Simulation summary

[r2SCAN+rVV10] bare (1̄11) surface of monoclinic HfO₂, Cl atom (bonded to Ta, and to Hf of the surface; one of 2 alike) of intact adsorbed TaCl5, coverage 0.76 per nm²: r(Cl-Ta) = 2.50 Å, r(Cl_ads–Hf_surf) = 2.68 Å, perpendicular height above the outermost heavy atom of the adsorbate-free substrate = 1.5 Å